Within DFT (r2SCAN), PdSnTe (No. 61) is found to have a density of states at the Fermi energy of 0.16 per eV per atom. Within r2SCAN+U, Sr3CoFe2O9 (No. 12) is found to have a density of states at the Fermi energy of 0.077 per eV per atom. Within DFT (r2SCAN), ordered Mg0.5Zn0.5In7 (No. 123) is found to have a density of states at the Fermi energy of 0.36 per eV per atom. LaMnAgSi2 (No. 119) was studied in DFT (r2SCAN), where its density of states at the Fermi energy equals 0.40 per eV per atom. Within DFT (r2SCAN), Y2MgNi3Ge4 (P-4m2) is found to have a density of states at the Fermi energy of 0.36 per eV per atom. Within DFT (r2SCAN), V3Au2 (No. 139) is found to have a density of states at the Fermi energy of 0.68 per eV per atom. Within DFT (r2SCAN), ScCo3Si2 (No. 191) is found to have a density of states at the Fermi energy of 0.41 per eV per atom. Within DFT (r2SCAN), In4Sn3 (No. 166) is found to have a density of states at the Fermi energy of 0.51 per eV per atom. Within r2SCAN+rVV10, Ge3Te4 (No. 166) is found to have a density of states at the Fermi energy of 0.61 per eV per atom. Ca2Lu2Sn2O (No. 139) was studied in DFT (r2SCAN), where its density of states at the Fermi energy equals 0.064 per eV per atom. Ta2VW3 (No. 123) was studied in DFT (r2SCAN), where its density of states at the Fermi energy equals 0.79 per eV per atom. TaV3Mo6 (No. 2) was studied in DFT (r2SCAN), where its density of states at the Fermi energy equals 0.60 per eV per atom. VFe2Pd9 (No. 123) was studied in DFT (r2SCAN), where its density of states at the Fermi energy equals 0.59 per eV per atom. Within r2SCAN+rVV10, RbAgSnTe3 (P21/m) is found to have a density of states at the Fermi energy of 0.093 per eV per atom. Within DFT (r2SCAN), Mg4In3 (No. 176) is found to have a density of states at the Fermi energy of 0.42 per eV per atom. Ni2ZrSn (No. 225) was studied in DFT (r2SCAN), where its density of states at the Fermi energy equals 0.51 per eV per atom. Within DFT (r2SCAN), Pd3PtSn (No. 62) is found to have a density of states at the Fermi energy of 0.38 per eV per atom. Within r2SCAN+rVV10, YIn2Bi (No. 123) is found to have a density of states at the Fermi energy of 0.43 per eV per atom. Mg3Ni4In (No. 123) was studied in DFT (r2SCAN), where its density of states at the Fermi energy equals 0.49 per eV per atom. Within DFT (r2SCAN), Ba2MgZn3In4 (No. 115) is found to have a density of states at the Fermi energy of 0.41 per eV per atom. Within DFT (r2SCAN), Ca2PdZn (No. 11) is found to have a density of states at the Fermi energy of 0.57 per eV per atom. Ba6Pt2IBr3 (No. 12) was studied in r2SCAN+rVV10, where its density of states at the Fermi energy equals 0.41 per eV per atom. Within DFT (r2SCAN), SrPdCuSb2 (P4/nmm) is found to have a density of states at the Fermi energy of 0.34 per eV per atom. Within DFT (r2SCAN), CrMn2InN (No. 123) is found to have a density of states at the Fermi energy of 0.47 per eV per atom. Within DFT (r2SCAN), HfRu2RhB (No. 123) is found to have a density of states at the Fermi energy of 0.33 per eV per atom. Within DFT (r2SCAN), Ti2Rh5Au (No. 55) is found to have a density of states at the Fermi energy of 0.65 per eV per atom. PdCu2Au (No. 225) was studied in DFT (r2SCAN), where its density of states at the Fermi energy equals 0.28 per eV per atom. SrLaMg2Ni (P4/mmm) was studied in DFT (r2SCAN), where its density of states at the Fermi energy equals 0.48 per eV per atom. Ca2Cu3Ga4Al (No. 115) was studied in DFT (r2SCAN), where its density of states at the Fermi energy equals 0.37 per eV per atom. Within DFT (r2SCAN), Y2RuSi2 (No. 127) is found to have a density of states at the Fermi energy of 0.45 per eV per atom. TiNbGeC (No. 187) was studied in DFT (r2SCAN), where its density of states at the Fermi energy equals 0.62 per eV per atom. Within r2SCAN+rVV10, Cs4U3PuS8 (No. 166) is found to have a density of states at the Fermi energy of 0.18 per eV per atom.